Computed values

According to transition-state theory on r2SCAN+rVV10, the reaction Ru(CO)3(tmm·H)* + H2 → Ru(CO)2(tmm·H)(H2)* + CO on amorphous TiO2 with 4.1 OH per nm², carrying the product of O-H* + Ru(tmm)(CO)3 → O-Ru(CO)3(tmm·H)* (1.46 nm² cell, gas at 10 Pa) (remark: not checked against measurements; a lower path may exist; one patch of a glass that a learned potential made; with estimated vibrations) has a log₁₀ of the net reaction rate per surface site (s⁻¹) at 150 °C, side reactions ignored of -15.2, a log₁₀ of the net reaction rate per surface site (s⁻¹) at 250 °C, side reactions ignored of -11.6, a log₁₀ of the net reaction rate per surface site (s⁻¹) at 350 °C, side reactions ignored of -9.2 and a log₁₀ of the net reaction rate per surface site (s⁻¹) at 450 °C, side reactions ignored of -7.5. According to rev-vdW-DF2 on r2SCAN+rVV10 geometries, the reaction Ta-O + HF → Ta-F + H-O of one molecule with one Ta-O bond in Ta₂O₅ (amorphous) (site selected as typical, Ta–O distance 1.84 Å, first shell of 6 O for the attacked Ta and 2 Ta for the leaving O, Ta–O–Ta = 145°) (remark: barely checked against measurements; a learned potential made the glass; other bonds change too; probably about 0.2 eV too low, to judge by coupled cluster on molecules; the search is unsure in glasses with a metal; the attacked bond doesn't fully break; a higher saddle may lie on the way) has an ETS (vs. free gas + empty glass) of 1.42 eV and an ETS − E(lowest state of the molecule beside the bond) of 1.42 eV. According to PBEsol ΔSCF on r2SCAN+rVV10 geometries, a surface Ir atom (bonded to 9 Ir, and to Hf of the adsorbate; level with the adsorbate-free surface's top heavy atom) beside intact adsorbed HfI4 on adsorbate-free Ir(111) (0.98 nm⁻² coverage) (remark: its lab check passed, but had no case like this; partly dissociated, with a bond stretched by over 18%; at best metastable, as a reacted form is lower) has an Ir 4f7/2 binding energy (referenced to the Fermi level, calibrated to one measured line) of 60.51 eV and an EB(Ir 4f7/2) − EB(substrate Ir 4f7/2) of -0.30 eV. At the B2GP-PLYP-D3(BJ)//ωB97X-D3(BJ) level, the gas-phase dissociative electron attachment e⁻ + Te(vinyl) → Te + C2H3⁻ (remark: not checked against measurements) shows a thermochemical reaction threshold ΔE(0 K) of 2.04 eV.